First-principles data

With r2SCAN-D4//ωB97X-D3(BJ), we obtain for the gas-phase dissociative ionization e⁻ + IrCp(CNMe) → IrCp⁺ + CNMe + 2 e⁻ (CNMe: methyl isocyanide) (remark: not checked against measurements; a ground state's spin is unsure) a thermodynamic energy threshold E_thr at 0 K of 9.83 eV.

With B2GP-PLYP-D3(BJ)//ωB97X-D3(BJ), we obtain for the gas-phase ionizing electron–B2(OH)4 collision yielding H + HOB(OH)B(O)OH⁺ + 2e with the ion in a rearranged structure (parent molecule: tetrahydroxydiboron) (remark: not checked against measurements) a thermodynamic energy threshold E_thr at 0 K of 9.34 eV.

With B2GP-PLYP-D3(BJ)//ωB97X-D3(BJ), we obtain for the gas-phase ion-pair formation e⁻ + Ru(cod)(CO) → Ru(CO)⁻ + cod⁺ + e⁻ (cod: 1,5-cyclooctadiene) (remark: not checked against measurements; spin-contaminated) a thermodynamic energy threshold E_thr at 0 K of 10.63 eV.

Calculations on dissociative ionization of gas-phase (CF3)2CHOH by electron impact to give (CF3)2COH⁺ + H + 2e⁻ (parent molecule: hexafluoroisopropanol) with r2SCAN-D4//ωB97X-D3(BJ) yield a thermodynamic energy threshold E_thr at 0 K of 12.62 eV.

Calculations on the gas-phase dissociative electron attachment e⁻ + CF2=CFCH=CH2 → CH2CHCFCF + F⁻ (parent molecule: 1,1,2-trifluoro-1,3-butadiene) with PBE0-D3(BJ)//ωB97X-D3(BJ) (remark: not checked against measurements) yield a thermodynamic energy threshold E_thr at 0 K of 2.19 eV.

With r2SCAN-D4//ωB97X-D3(BJ), we obtain for the gas-phase dissociative ionization e⁻ + Ru(acac)(cod) → Ru(cod)⁺ + acac + 2 e⁻ (acac: acetylacetonato, cod: 1,5-cyclooctadiene) (remark: not checked against measurements) a thermodynamic energy threshold E_thr at 0 K of 10.41 eV.

With CCSD(T)//ωB97X-D3(BJ), we obtain for gas-phase negative ion formation via e⁻ + SnH2Br2 → SnHBr2 + H⁻ (remark: not checked against measurements) a thermodynamic energy threshold E_thr at 0 K of 2.29 eV.

Calculations on dissociative electron attachment to gas-phase SiFCl3 yielding SiCl3⁻ + F with PBE0-D3(BJ)//ωB97X-D3(BJ) (remark: not checked against measurements) yield a thermodynamic energy threshold E_thr at 0 K of 3.53 eV.

Calculations on the electron-induced dipolar dissociation of gaseous TaCl2Br into Br⁻ and TaCl2⁺ with B2GP-PLYP-D3(BJ)//ωB97X-D3(BJ) (remark: not checked against measurements; a ground state's spin is unsure) yield a thermodynamic energy threshold E_thr at 0 K of 8.59 eV.

With CCSD(T)//ωB97X-D3(BJ), we obtain for dissociative electron attachment to gas-phase C2H5 yielding CH3CH⁻ + H (parent molecule: ethyl radical) (remark: not checked against measurements) a thermodynamic energy threshold E_thr at 0 K of 4.22 eV.

Calculations on the electron-induced dipolar dissociation of gaseous BH3(NH3) into H⁻ and BH2(NH3)⁺ with CCSD(T)//ωB97X-D3(BJ) (remark: not checked against measurements) yield a thermodynamic energy threshold E_thr at 0 K of 9.22 eV.

With B2GP-PLYP-D3(BJ)//ωB97X-D3(BJ), we obtain for the gas-phase dissociative electron attachment e⁻ + AlMe2(StBu) → AlMe2⁻ + StBu (remark: not checked against measurements) a thermodynamic energy threshold E_thr at 0 K of 3.15 eV.

Calculations on dissociative ionization of gas-phase CoHF by electron impact to give CoH⁺ + F + 2e⁻ with ωB97M-V//ωB97X-D3(BJ) (remark: not checked against measurements) yield a thermodynamic energy threshold E_thr at 0 K of 12.98 eV.

With B2GP-PLYP-D3(BJ)//ωB97X-D3(BJ), we obtain for the gas-phase dissociative electron attachment e⁻ + Ti(NH2)2(NMe2)2 → Ti(NH2)2(NMe2) + NMe2⁻ (remark: not checked against measurements) a thermodynamic energy threshold E_thr at 0 K of 2.98 eV.

Calculations on the gas-phase ion-pair formation e⁻ + RuCl2(NH2) → RuCl(NH2)⁺ + Cl⁻ + e⁻ with r2SCAN-D4//ωB97X-D3(BJ) (remark: not checked against measurements) yield a thermodynamic energy threshold E_thr at 0 K of 7.99 eV.

With PBE0-D3(BJ)//ωB97X-D3(BJ), we obtain for the gas-phase dissociative electron attachment e⁻ + Cu(dmap)2 → Cu(dmap) + dmap⁻ (dmap: 1-dimethylamino-2-propoxo) (remark: not checked against measurements) a thermodynamic energy threshold E_thr at 0 K of 2.02 eV.

Calculations on the gas-phase dissociative electron attachment e⁻ + Y(vinyl)Cl2 → Y(vinyl)Cl + Cl⁻ with CCSD(T)//ωB97X-D3(BJ) (remark: not checked against measurements) yield a thermodynamic energy threshold E_thr at 0 K of 1.84 eV.

Calculations on the gas-phase dissociative ionization e⁻ + BBr3(py) → BBr3 + pyridine⁺ + 2 e⁻ (py: pyridine) with PBE0-D3(BJ)//ωB97X-D3(BJ) (remark: not checked against measurements) yield a thermodynamic energy threshold E_thr at 0 K of 10.23 eV.

Calculations on the gas-phase dissociative electron attachment e⁻ + Nb(NtBu)(OH)2 → Nb(OH)2⁻ + NtBu with ωB97M-V//ωB97X-D3(BJ) (remark: not checked against measurements) yield a thermodynamic energy threshold E_thr at 0 K of 4.58 eV.

Calculations on the gas-phase dissociative electron attachment e⁻ + nPrNH2 → NH2CH2CH2 + CH3⁻ (parent molecule: propylamine) with r2SCAN-D4//ωB97X-D3(BJ) (remark: not checked against measurements) yield a thermodynamic energy threshold E_thr at 0 K of 3.54 eV.

With ωB97M-V//ωB97X-D3(BJ), we obtain for the EI fragmentation WF(NH2) + e⁻ → [NH2]⁺ + WF + 2e⁻ (gas phase) (remark: not checked against measurements; a ground state's spin is unsure) a thermodynamic energy threshold E_thr at 0 K of 15.75 eV.

Calculations on the reaction Rh(SiH3)(g) + e⁻ → Rh(g) + SiH3⁺(g) + 2e⁻ with ωB97M-V//ωB97X-D3(BJ) (remark: not checked against measurements; a ground state's spin is unsure; an atom's spin-orbit lowering may be too small) yield a thermodynamic energy threshold E_thr at 0 K of 10.89 eV.

With ωB97M-V//ωB97X-D3(BJ), we obtain for the gas-phase dissociative electron attachment e⁻ + SnMe(SiH3) → Sn(SiH3)⁻ + CH3 (remark: not checked against measurements) a thermodynamic energy threshold E_thr at 0 K of 0.79 eV.

With ωB97M-V//ωB97X-D3(BJ), we obtain for the gas-phase electron-impact dissociative ionization Si(SiH3)Cl2 + e⁻ → Cl⁺ + Si(SiH3)Cl + 2e⁻ (remark: not checked against measurements) a thermodynamic energy threshold E_thr at 0 K of 16.46 eV.